Calculated properties

HSE06-D3(BJ) on r²SCAN+rVV10 geometries run on SnS2/CuBiP2S6 heterostructure (monolayer on polar monolayer), supercell √3×√3 over 1×1, rotated 30°, polar layer adapted to fit, change from the polar dipole pointing away from SnS2 to pointing toward SnS2 (remark: not checked against measurements; probably too large, from the D3 term) finished: total-energy change per area, ΔE_tot/A = -2.87 meV Å⁻²